Simulation summary

* HfSSe3Sn (P3m1), (0001) biaxial strain, ε = -2%: PBE0 calculated smallest direct gap 2.740 eV
* hexagonal antiperovskite Ba3LiN: PET-OMat-S (machine-learned potential) formation energy -0.26 eV/atom
* BGa2InN4 (Cm): PBE0@PBE calculated band gap 3.07 eV
* CdMnS2 (Cm), +2.4% uniaxial strain along [100]: GGA-PBE lattice constant a 7.135 Å, lattice constant b 4.032 Å, lattice constant c 7.055 Å, density 4.044 g/cm³, mean distance to the nearest neighbour 2.443 Å, shortest distance from Cd to its first shell of neighbours 2.543 Å
* CdS2Se2Zn3 (P3m1), (0001) biaxial strain, ε = -2.4%: GGA-PBE lattice constant a 3.921 Å, lattice constant c 13.53 Å, density 4.892 g/cm³, mean distance to the nearest neighbour 2.422 Å, shortest distance from Cd to its first shell of neighbours 2.541 Å, longest distance from Cd to its first shell of neighbours 2.594 Å
* Li2MgMn3O8 (R-3m): GGA-PBE formation energy -2.02 eV/atom
* W2S3Se (P3m1), +1% biaxial strain in the (0001) plane, other dimensions held: GFN1-xTB (tight binding) calculated band gap 1.35 eV
* O4TaTi (Cmc21), under 5 GPa pressure: GGA-PBE calculated band gap 0.00 eV